First-principles data

We ran r²SCAN on the (112) surface of neodymium nickel germanide Nd2NiGe3 (Imm2, no. 44) and found that its r2SCAN molecular adsorption energy of CH4 is -0.20 eV.
When the tungsten oxide WO3 (R3c, no. 161) is calculated with r2SCAN+U, the shear modulus G is 31 GPa and the modulus of elasticity is 75 GPa.
We ran GGA-PBEsol on HfSr2GeO6 (I41/amd, no. 141) and found that its atomic volume is 12 Å³ per atom.
When intermetallic MgNiIrIn(331) (F-43m, no. 216) (spin-restricted) is calculated with GGA-PBEsol, the surface energy is 1.5 J/m².
When the titanium indium boride Ti2InB2 (P-6m2, no. 187) is calculated with r²SCAN, the atomic volume is 13 Å³ per atom.
When Ta3GeC2 (P63/mmc, no. 194) is calculated with r²SCAN, the formation enthalpy is -0.5 eV/atom.
When NdRh6Sb4 (P-6m2) is calculated with r²SCAN, the formation enthalpy is -0.6 eV/atom.
We ran r²SCAN on chalcopyrite AlInAs2 (I-42d, no. 122) and found that its shear modulus G is 36 GPa and its modulus of elasticity is 92 GPa.
We ran r2SCAN+rVV10 on the cesium hafnium rhenium nitride CsHfReN4 (R-3m, no. 166) and found that its atomic volume is 22 Å³ per atom.
When the (111) surface of nickel boride NiB (Cmcm, no. 63) (sites: 2) is calculated with RPA, on RPBE's structures, the E_ads(H) from the RPA is -0.28 eV, the adsorption energy of CO in the random phase approximation is -0.71 eV and the RPA adsorption energy of H relative to that of CO is 0.44 eV.
We ran r²SCAN on the iron chromium nitride FeCr2N3 (C2/m, no. 12) and found that its density ρ is 6.18 g/cm3 and its cohesive energy is 4.89 eV/atom.
We ran r2SCAN+rVV10 on Sb4TeSe5 (C2/m) (elements: metals) and found that its energy cost of the most favourable interchange of two atoms of different species is 1.33 eV.